Simulation summary

DFT-HSE06 run on 4H-SiC, B(C)-B(C), 4H polytype, charge +1, spin 1/2, on the quasi-cubic site of C and the quasi-cubic site of C, about C1 symmetry, nucleus: B with 4 Si at 1.94 to 2.12 Å, part of the defect and with the most spin (remark: probably depends on the cell's size; in a test radical the isotropic part was over 25% off the all-electron value) finished: smallest-magnitude principal value of the ¹¹B hyperfine tensor = -3.18 MHz, boron-11 HFC principal value (second largest in magnitude) = -4.22 MHz, boron-11 HFC principal value (largest in magnitude) = 29.7 MHz, core-polarization contribution to the ¹¹B isotropic hyperfine coupling constant = -14.1 MHz